[r²SCAN] Al4 Cu2 Hf1 Sc1 [Amm2]: real permittivity ε′ at 633 nm = 1.7, imaginary permittivity ε″ at 633 nm = 22
[r²SCAN] Sc4MgRh3 [P4/mmm]: real permittivity ε′ at 633 nm = -1.2, imaginary permittivity ε″ at 633 nm = 9.1
[r²SCAN+rVV10] P2 S6 Sc1 [R3]: real permittivity ε′ at 633 nm = 5.0, imaginary permittivity ε″ at 633 nm = 0.71
[r²SCAN] Sb1 Ti1 Zn1 [P4/nmm]: real permittivity ε′ at 633 nm = 9.9, imaginary permittivity ε″ at 633 nm = 19
[r²SCAN] Ru2WAl [Fm-3m]: real permittivity ε′ at 633 nm = 25, imaginary permittivity ε″ at 633 nm = 16
[r²SCAN] Au1 Sr2 Zn3 [Fmmm]: real permittivity ε′ at 633 nm = -11, imaginary permittivity ε″ at 633 nm = 9.4
[r²SCAN] Ag4 Pt1 [C2/m]: real permittivity ε′ at 633 nm = -10, imaginary permittivity ε″ at 633 nm = 13
[r²SCAN] half-Heusler MgNiBi [F-43m]: real permittivity ε′ at 633 nm = 0.26, imaginary permittivity ε″ at 633 nm = 4.2
[r²SCAN] Ga4 Ru5 Ti1 [P4/mmm]: real permittivity ε′ at 633 nm = 6.1, imaginary permittivity ε″ at 633 nm = 11
[r²SCAN] C1 Hf1 Sn1 Ti2 [P4/mmm]: real permittivity ε′ at 633 nm = 9.7, imaginary permittivity ε″ at 633 nm = 17
[r²SCAN] Ca1 In1 Mg1 [P-62m]: real permittivity ε′ at 633 nm = -11, imaginary permittivity ε″ at 633 nm = 20
[r²SCAN] Ge1 Pt1 Sr1 Zn2 [Imm2]: real permittivity ε′ at 633 nm = -6.3, imaginary permittivity ε″ at 633 nm = 11